{"compound": "silver containing trace antimony at 400 °C under an applied −1.4 GPa", "method": "PBEsol barriers and modes in the five-frequency model", "remark": "positive pressure is hydrostatic tension", "log10 of the impurity diffusion coefficient in cm² s⁻¹": -14.52}
{"compound": "copper containing trace tin at 360 °C under an applied +0.6 GPa", "method": "PBEsol barriers and modes in the five-frequency model", "remark": "positive pressure is hydrostatic tension", "log10 of the impurity diffusion coefficient in cm² s⁻¹": -15.98}
{"compound": "copper containing trace antimony at 345 °C under an applied +0.4 GPa", "method": "PBEsol barriers and modes in the five-frequency model", "remark": "positive pressure is hydrostatic tension", "log10 of the impurity diffusion coefficient in cm² s⁻¹": -15.86}
{"compound": "In in Cu at 430 °C and +1.5 GPa", "method": "PBEsol barriers and modes in the five-frequency model", "remark": "positive pressure is hydrostatic tension", "log10 of the impurity diffusion coefficient in cm² s⁻¹": -14.76}
{"compound": "Ag in Al at 265 °C", "method": "PBEsol barriers and modes in the five-frequency model", "log10 of the impurity diffusion coefficient in cm² s⁻¹": -13.78}
{"compound": "copper containing trace thallium at 425 °C under an applied +0.7 GPa", "method": "PBEsol barriers and modes in the five-frequency model", "remark": "positive pressure is hydrostatic tension", "log10 of the impurity diffusion coefficient in cm² s⁻¹": -14.61}